At the PBE+D3(BJ) level, AlB2P2As in P3m1 (remark: doubtful: it includes the strain energy of another functional's geometry) shows a ΔE_f of -0.14 eV/atom.

At the MACE-MPA-0+D3(BJ) (machine-learned potential) level, BiSbSeTe2 in C2/m shows a ΔE_f of -0.27 eV/atom.

According to r2SCAN+D3(BJ), Sn4SiGe5 in R3m (remark: doubtful: it includes the strain energy of another functional's geometry) has a ΔE_f of 0.11 eV/atom.

At the PBE+D3(BJ) level, a 2D sheet of Sb6SSe2Te6 in Cm (1 layer) shows a ΔE_f of -0.08 eV/atom.